Simulation summary

When the reaction Si3H8(g) + H* → SiH3* + Si2H6(g) (exchange with a surface group; the molecule's Si atom gives one of its own H atoms to the leaving group, and takes the surface's) at a surface Si atom that is rebonded to a step on H-covered Si(001)-2×1 with rebonded SB steps (4.73 nm² cell) is calculated with r2SCAN+rVV10, the TS distance between the two Si atoms that become bonded is 3.25 Å, the distance between Si and H at the transition state, the shorter of two bonds the reaction forms is 1.58 Å, the TS bond distance Si-H, longer of the two bonds formed in the reaction is 2.01 Å, the TS bond length of the Si–Si bond that is cleaved is 2.93 Å, the TS bond length of the shorter of the two Si–H bonds that are cleaved is 1.53 Å and the transition-state interatomic distance of the Si–H bond broken in the reaction, larger of two values is 1.78 Å.